{"formula": "tetragonal FeGe2Nb (100) surface", "sg": "P4/nmm, No. 129", "case": "5.4 Å thick layer", "xc": "r2SCAN", "magnetization M [μB/atom]": 0.64}
{"formula": "tetragonal ordered Sn0.4Si0.6", "sg": "I-4m2, No. 119", "case": "germanium incorporated on the tin sublattice (GeSn) (site 2 of 3), 1 of 12 replaced", "xc": "HSE06", "remark": "doubtful: it includes the strain energy of another functional's geometry", "substitution energy [eV]": -0.22}
{"formula": "monoclinic In3La2Te6Y", "sg": "C2/m, No. 12", "case": "neutral indium vacancy (VIn) (site 1 of 2), cell size N_atoms = 36", "xc": "r2SCAN", "mean outward NN displacement Δr around the defect [Å]": 0.044, "max. displacement of host atoms [Å]": 0.069}
{"formula": "hexagonal pentacopper silicide (10-10) surface", "sg": "P-62m, No. 189", "case": "7.6 Å thick layer", "xc": "LDA", "theoretical bandgap energy [eV]": 0.00}
{"formula": "trigonal Ca2InPd4Sn (10-10) surface", "sg": "P-3m1, No. 164", "case": "11.8 Å thick layer", "xc": "r2SCAN+SOC", "work function [eV]": 3.37}
{"formula": "Ag3Te", "sg": "P63/mmc", "case": "(0001) surface, 9.5 Å film", "xc": "HSE06", "work function [eV]": 4.17}
{"formula": "UBC", "sg": "Cmcm", "xc": "PBEsol", "average volume per atom [A^3/atom]": 11.5}
{"formula": "rhombohedral ordered Ge0.0625Si0.9375", "sg": "R3, No. 146", "case": "aluminum incorporated on the silicon sublattice (AlSi) (site 5 of 7), 1 of 30 replaced", "xc": "r2SCAN+SOC", "remark": "doubtful", "density of states within about 0.4 eV of the Fermi energy [states/eV per atom]": 0.136}
{"formula": "rhombohedral Al4As5Ga3P2", "sg": "R3m, No. 160", "case": "tellurium incorporated on the arsenic sublattice (TeAs) (site 1 of 5), 1 of 15 replaced", "xc": "rSCAN", "remark": "doubtful: it includes the strain energy of another functional's geometry", "substitution energy [eV]": 1.44}
{"formula": "hexagonal lithium peroxide (11-20) surface", "sg": "P-6m2, No. 187", "case": "7.8 Å thick layer", "xc": "HSE12", "VBM depth below vacuum [eV]": 5.28}
{"formula": "monoclinic MnPtS2Se2", "sg": "P2/m, No. 10", "xc": "HSE06", "remark": "not the ground state", "theoretical bandgap energy [eV]": 0.00}
{"formula": "cubic Al4CaMg", "sg": "F-43m, No. 216", "xc": "PET-OMAD-S (machine-learned potential)", "bulk modulus K [GPa]": 56}
{"formula": "cubic AlInScY (110) surface", "sg": "F-43m, No. 216", "case": "5.0 Å thick layer", "xc": "r2SCAN+SOC", "surface formation energy [J/m²]": 1.05}
{"formula": "Ti6VSb2", "sg": "P-62m", "case": "neutral Sb vacancy, 27-atom cell", "xc": "HSE06", "density of states within about 0.4 eV of the Fermi energy [states/eV per atom]": 0.733}
{"formula": "rhombohedral CGa13N", "sg": "R3m, No. 160", "xc": "PET-OMat-S (machine-learned potential)", "E_form [eV per atom]": 0.12}
{"formula": "orthorhombic IrPd3Sc2Si4", "sg": "C222, No. 21", "case": "silver incorporated on the palladium sublattice (AgPd) (4-fold site), 1 of 9 replaced", "xc": "PBEsol", "density of states within about 0.4 eV of the Fermi energy [states/eV per atom]": 0.441}
{"formula": "Ca2AuCuP2", "sg": "P-6m2", "case": "Mn substituting for Au, 1 in 4", "xc": "LDA", "density of states within about 0.4 eV of the Fermi energy [states/eV per atom]": 0.279, "electron spin polarization in an energy window around EF [%]": -34.18, "total magnetization of the cell [μB]": 3.281, "maximum atom-resolved spin moment [μB]": 2.578}
{"formula": "orthorhombic AlIn2NP2 (010) surface", "sg": "Imm2, No. 44", "case": "9.8 Å thick layer", "xc": "PBEsol", "surface formation energy [J/m²]": 0.86}
{"formula": "hexagonal MgS3Zn2", "sg": "P63mc, No. 186", "xc": "HSE06", "theoretical largest gap near EF [eV]": 3.619, "theoretical ε(lowest unoccupied) − ε(highest occupied) [eV]": 3.619}
{"formula": "monoclinic AuPt2Zn", "sg": "C2/c, No. 15", "xc": "r2SCAN+SOC", "average volume per atom [A^3/atom]": 15.4}
{"formula": "tetragonal Al2CaSe4 (100) surface", "sg": "I422, No. 97", "case": "7.4 Å thick layer", "xc": "r2SCAN", "VBM depth below vacuum [eV]": 6.50}
{"formula": "orthorhombic ordered Cs0.5Li0.5AgBr2", "sg": "I222, No. 23", "xc": "HSE06", "E_form [eV per atom]": -1.20}
{"formula": "tetragonal ordered Hf0.2Zr0.8Co", "sg": "P4/mmm, No. 123", "case": "scandium incorporated on the zirconium sublattice (ScZr) (site 1 of 2), 1 of 16 replaced", "xc": "PBEsol", "remark": "doubtful", "total magnetization of the cell [μB]": 12.61, "maximum atom-resolved spin moment [μB]": 0.797}
{"formula": "tetragonal MnV4W3 (110) surface", "sg": "P4/mmm, No. 123", "case": "6.4 Å thick layer", "xc": "HSE06", "remark": "doubtful: it includes the strain energy of another functional's geometry", "surface formation energy [J/m²]": 3.46}